formula & space group & system & experimental value & functional & remark & result \\
\hline
CdLa$_2$SiO$_6$ & R$\bar{3}$ & - & - & hybrid DFT (HSE06) & - & calculated minimum direct band gap 5.878 eV \\
Tl$_2$SBr$_3$Cl$_3$ & Fmm2 & - & - & optPBE-vdW & - & E$_{form}$ -0.73 eV per atom \\
LaScNb2O8 & I-4 & - & - & DFT (r2SCAN) & doubtful & electron effective mass 2.21 m0 \\
Al$_2$B & P$\bar{3}$m1 & - & - & SevenNet-0 (machine-learned potential) & without LO-TO splitting & highest Γ-point phonon frequency 612 cm⁻¹ \\
TlIrTe2 & P-3m1 & on the lattice of KIrTe2 & - & hybrid DFT (HSE06) & - & calculated bandgap energy 0.00 eV \\
B$_2$NP & P$\bar{4}$m2 & +1.2% biaxial strain in the (110) plane & - & DFT-LDA & - & E(ε) − E(0) 4.150 meV per atom; mean biaxial stress (tension positive) 6.538 GPa \\
CdZn$_4$S$_4$Se & R3m & - & - & optB88-vdW+U & - & m$_h$* (harmonic average over directions) 0.424 m0 \\
K$_2$SnH$_6$ & Fm$\bar{3}$m & - & - & PET-OMat-S (machine-learned potential) & - & E$_{form}$ -0.01 eV per atom \\
Hf$_4$PdHg & P4/mmm & - & - & hybrid DFT (HSE06) & - & B$_0$ 129 GPa \\
NbSe$_2$ & P4$_2$/mnm & at 2.5 GPa & - & SevenNet-0 (machine-learned potential) & without LO-TO splitting & highest Γ-point phonon frequency 267 cm⁻¹ \\
FePS & P2$_1$/c & - & density = 4.84 g/cm³ (arsenopyrite type, 298 K, X-ray density) & DFT (r2SCAN) & - & a 5.499 Å; lattice parameter b 5.489 Å; lattice parameter c 5.543 Å; mass per unit volume 5.058 g/cm³; average nearest-neighbour interatomic distance 2.192 Å; lattice parameter β (conventional cell) 111.1 ° \\
VCoSi & P63mc & - & - & hybrid DFT (HSE06) & - & calculated bandgap energy 0.00 eV \\
LiGaTe$_2$ & P$\bar{4}$m2 & - & - & DFT (PBEsol) & doubtful & m$_h$* (harmonic average over directions) 0.302 m0 \\
MoW2N3 & R32 & - & - & PET-MAD-S 1.6 (machine-learned potential) & - & E$_{form}$ -0.27 eV per atom \\
RbKTl$_2$Cl$_4$ & P2/m & - & - & DFT (PBEsol) & - & ⟨ε$_∞$⟩ 3.221; isotropically averaged refractive index n(λ → ∞) 1.795 \\
YbNi$_2$Si$_2$ & I4/mmm & -0.75% biaxial strain in the (100) plane & - & DFT (PBEsol) & without LO-TO splitting & highest Γ-point phonon frequency 405 cm⁻¹ \\